DFT results

When Mg4Ni3O8 (I4/mmm, no. 139) is calculated with DFT-r2SCAN, the maximal altermagnetic spin-splitting energy is 0.29 eV, the average AM spin splitting is 0.043 eV and the E(lowest non-altermagnetic order) − E(lowest altermagnetic order) is 67.0 meV per magnetic atom. We ran r2SCAN+rVV10 on Mn4S5Zn (R3m, no. 160) and found that its max. atomic moment is 4.11 μB and its energetic preference for ferromagnetism over the lowest-lying alternative ordering is -181 meV per magnetic atom. We ran DFT-HSE06 on CuHgSbSe3 (Cmc2_1, no. 36) and found that its calculated E_g (direct) is 1.19 eV. When Fe3CrO6 (R-3) (element: Fe) is calculated with PBEsol+U+V (U and V by linear response), the maximum local magnetic moment (PBEsol+U+V) is 3.87 μB.